Simulation summary

| crystal | symmetry | method | other spins edge below the valence band top [eV] | other spins edge above the conduction band bottom [eV] |
|---|---|---|---|---|
| Cr1 O7 P2 Zn1 | #2 | r2SCAN+U | 2.34 | 0.57 |
| As1 Cr1 Se3 | #62 | r2SCAN+rVV10 | 0.25 | 0.15 |
| Li2BiIrO6 (lithium bismuth iridium oxide) | #146 | r²SCAN | 0.17 | 0.11 |
| KTl2PuBr6 (potassium thallium plutonium bromide) | #14 | r2SCAN+U | 0.61 | 1.60 |
| C22H22CoN4O6 | #2 | r2SCAN+rVV10 | 0.36 | 0.03 |
| Am3TaO7 (americium tantalum oxide) | #63 | r²SCAN | 2.81 | 1.37 |
| Ac1 B4 O12 V3 | #146 | r2SCAN+U | 1.51 | 1.18 |
| NaNpI4 (sodium neptunium iodide) | #12 | r2SCAN+rVV10 | 0.96 | 0.71 |